PET-OMat-S (machine-learned potential) predicts that CsCl-type rhodium aluminide (ε_biax = +1% in the (111) plane) has an elastic strain energy of 3.069 meV atom⁻¹ and a direction-averaged in-plane stress σ_ip (positive for tension) of 3.568 GPa.